Crystal  Symmetry  Case  Functional  Result
V2HfSSe5  P3m1  -  rVV10  mean density of states in a window of roughly ±0.2 eV centred on E_F 0.446 states/eV per atom; spin polarization near the Fermi level 75.30 %; maximum site-projected spin moment 1.205 μ_B
AlAuHf  P-62m  -  GGA-PBEsol  mean density of states in a window of roughly ±0.2 eV centred on E_F 0.362 states/eV per atom; ΔE relative to F-43m -68.41 meV per atom
PtTe  R-3m  +2.4% axial strain along [1-100] at fixed cross-section  vdW-DF3-opt1  mean density of states in a window of roughly ±0.2 eV centred on E_F 0.474 states/eV per atom; average electron speed at the Fermi level 7.737 10⁵ m/s
InAl2  C2/m  -  HSE06 hybrid DFT  mean density of states in a window of roughly ±0.2 eV centred on E_F 0.367 states/eV per atom
MoTaSi  Ima2  -  HSE06 hybrid DFT  mean density of states in a window of roughly ±0.2 eV centred on E_F 0.503 states/eV per atom
In2Ir2Sr  I4/mmm  -  DFT-LDA  mean density of states in a window of roughly ±0.2 eV centred on E_F 0.462 states/eV per atom
Lu2N  R-3m  in the unit cell of Y2N  HISS  mean density of states in a window of roughly ±0.2 eV centred on E_F 0.690 states/eV per atom
CaLaPd2As2  P-3m1  +2.4% uniaxial strain along [11-20]  GGA-PBEsol  mean density of states in a window of roughly ±0.2 eV centred on E_F 0.354 states/eV per atom; uniaxial tensile stress (negative in compression) 2.463 GPa
GeSi4C  Imm2  in the unit cell of SnSi4C  r2SCAN meta-GGA  mean density of states in a window of roughly ±0.2 eV centred on E_F 0.026 states/eV per atom
In2NAs  P-4m2  (001)-plane biaxial strain: -2.4%  SCAN  mean density of states in a window of roughly ±0.2 eV centred on E_F 0.206 states/eV per atom; average electron speed at the Fermi level 3.185 10⁵ m/s
TaCoIr2  I-4m2  -  rev-vdW-DF2  mean density of states in a window of roughly ±0.2 eV centred on E_F 0.948 states/eV per atom; average electron speed at the Fermi level 2.623 10⁵ m/s
MgTiRuIr  F-43m  -1% biaxial strain in the (111) plane  r2SCAN meta-GGA  mean density of states in a window of roughly ±0.2 eV centred on E_F 0.643 states/eV per atom; average electron speed at the Fermi level 4.756 10⁵ m/s; total energy per atom referenced to zero strain 3.004 meV per atom; direction-averaged in-plane stress σ_ip (positive for tension) -3.385 GPa